transition-state theory on rev-vdW-DF2//r2SCAN+rVV10 run on amorphous SiO₂ surface with an OH density of 4.1 nm⁻², reaction [C5H13O2Si]* + Ru(dmbd)(CO)3 → [C5H13O2Si]Ru(dmbd)(CO)2* + CO (Ru(dmbd)(CO)3 = tricarbonyl(2,3-dimethylbutadiene)ruthenium) at a full inhibitor layer of trimethoxy(propyl)silane (bound by Si(nPr)(OMe)3 + H* → SiC5H13O2* + CH4O; 2.8 per nm²), 1.45 nm² slab cell, gas phase at 10 Pa (remark: not checked against measurements; one patch of a glass that a learned potential made; the slab has a lower form; with estimated vibrations) finished: log10 of the net rate per site in s⁻¹ at 150 °C, ignoring competing reactions = -22.8, log10 of the net rate per site in s⁻¹ at 250 °C, ignoring competing reactions = -19.1, log10 of the net rate per site in s⁻¹ at 350 °C, ignoring competing reactions = -16.6
transition-state theory on HSE06-D3(BJ)//r2SCAN+rVV10 run on amorphous Al₂O₃ surface with an OH density of 7.2 nm⁻², reaction [C2H5O]* + Hf(NMe2)4 → NMe2* + [C2H5O]Hf(NMe2)3 (Hf(NMe2)4 = tetrakis(dimethylamido)hafnium) at a full inhibitor layer of ethanol (bound by EtOH + OH* → C2H5O* + H2O; 5.4 per nm²), 1.11 nm² slab cell, gas phase at 10 Pa (remark: not checked against measurements; from a constrained structure, not a true saddle; in the adsorbed product the ligand only bridges to the surface; one patch of a glass that a learned potential made; the products lie above the transition state; the separated products may be too high; the slab has a lower form; with estimated vibrations) finished: log10 of the net rate per site in s⁻¹ at 150 °C, ignoring competing reactions = -11.3, log10 of the net rate per site in s⁻¹ at 250 °C, ignoring competing reactions = -10.2, log10 of the net rate per site in s⁻¹ at 350 °C, ignoring competing reactions = -9.4
transition-state theory on ωB97M-V//r2SCAN+rVV10 run on amorphous HfO2 with 6.7 OH per nm², reaction HfCl4 → HfCl3* + Cl* at a full inhibitor layer of iodoethane (bound by EtI → C2H5* + I*; 1.7 per nm²), 1.19 nm² cell, gas at 10 Pa (remark: not checked against measurements; one patch of a glass that a learned potential made; the product can fall back, so it assumes a further step that takes 1 s; with estimated vibrations) finished: log10 of the net rate per site in s⁻¹ at 150 °C, ignoring competing reactions = -6.4, log10 of the net rate per site in s⁻¹ at 250 °C, ignoring competing reactions = -5.0, log10 of the net rate per site in s⁻¹ at 350 °C, ignoring competing reactions = -4.1
transition-state theory on optB88-vdW//r2SCAN+rVV10 run on amorphous Si3N4 with 4.3 NH2 and 4.3 NH per nm², reaction N-[C2H6ClSi]* + MoO2Cl2 → N-MoOCl2(O[C2H6ClSi])* at a full inhibitor layer of dichlorodimethylsilane (bound by SiMe2Cl2 + H* → SiC2H6Cl* + HCl; 2.6 per nm²), less one molecule per cell,, 1.16 nm² cell, gas at 10 Pa (remark: not checked against measurements; its edge-sharing tetrahedra may be unusually reactive; one patch of a glass that a learned potential made; the slab has a lower form; with estimated vibrations) finished: log10 of the net rate per site in s⁻¹ at 250 °C, ignoring competing reactions = -14.2, log10 of the net rate per site in s⁻¹ at 400 °C, ignoring competing reactions = -11.1, log10 of the net rate per site in s⁻¹ at 550 °C, ignoring competing reactions = -9.4
transition-state theory on rev-vdW-DF2//r2SCAN+rVV10 run on bare W(110) slab, reaction MoOF4 → MoF4* + O* at a full inhibitor layer of acetic acid (bound by AcOH → C2H3O2* + ½ H2; 7.4 per nm²), less one molecule per cell,, 1.48 nm² slab cell, gas phase at 10 Pa (remark: not checked against measurements; the inhibitors move aside, over an unknown barrier; the product can fall back, so it assumes a further step that takes 1 s; with estimated vibrations) finished: log10 of the net rate per site in s⁻¹ at 250 °C, ignoring competing reactions = -1.3, log10 of the net rate per site in s⁻¹ at 400 °C, ignoring competing reactions = -4.1, log10 of the net rate per site in s⁻¹ at 550 °C, ignoring competing reactions = -5.9
transition-state theory on optB88-vdW//r2SCAN+rVV10 run on bare Ru(0001), reaction Ru(tmm)(CO)3 → C7H5O3Ru* + H* (by C-H scission; Ru(tmm)(CO)3 = tricarbonyl(trimethylenemethane)ruthenium), 1.01 nm² cell, gas at 10 Pa (remark: r2SCAN+rVV10 missed its lab check on sticking probabilities; assumes that the H is carried off; the adsorbed molecule has a nearly broken bond; with estimated vibrations) finished: log10 of the net rate per site in s⁻¹ at 150 °C, ignoring competing reactions = 4.2, log10 of the net rate per site in s⁻¹ at 250 °C, ignoring competing reactions = 4.2, log10 of the net rate per site in s⁻¹ at 350 °C, ignoring competing reactions = 4.1, log10 of the net rate per site in s⁻¹ at 450 °C, ignoring competing reactions = 4.1
transition-state theory on rev-vdW-DF2//r2SCAN+rVV10 run on bare Cu(111) slab, reaction HfI4 → HfI3* + I* at a full inhibitor layer of butanethiol (bound by BuSH → C4H9S* + ½ H2; 6.1 per nm²), 1.48 nm² slab cell, gas phase at 10 Pa (remark: not checked against measurements; a higher saddle may lie on the way; a product has no bond to the surface, and might desorb; an inhibitor lifts off the surface, over an unknown barrier; an unconfirmed saddle; includes a rearrangement of the surface; the inhibitors move aside, over an unknown barrier; with estimated vibrations) finished: log10 of the net rate per site in s⁻¹ at 150 °C, ignoring competing reactions = -22.3, log10 of the net rate per site in s⁻¹ at 250 °C, ignoring competing reactions = -18.3, log10 of the net rate per site in s⁻¹ at 350 °C, ignoring competing reactions = -15.6
transition-state theory on optB88-vdW//r2SCAN+rVV10 run on pristine (100) surface of TiN, reaction [C2H3O2]* + WF6 → F* + [C2H3O2]WF5* at a full inhibitor layer of acetic acid (bound by AcOH → C2H3O2* + ½ H2; 5.6 per nm²), 1.78 nm² slab cell, gas phase at 10 Pa (remark: not checked against measurements; an unconfirmed saddle; its electronic state is in doubt; the adsorbed precursor is ionized, so this holds only at about one per cell; the product can fall back, so it assumes a further step that takes 1 s; with estimated vibrations) finished: log10 of the net rate per site in s⁻¹ at 250 °C, ignoring competing reactions = -7.6, log10 of the net rate per site in s⁻¹ at 400 °C, ignoring competing reactions = -8.8, log10 of the net rate per site in s⁻¹ at 550 °C, ignoring competing reactions = -9.5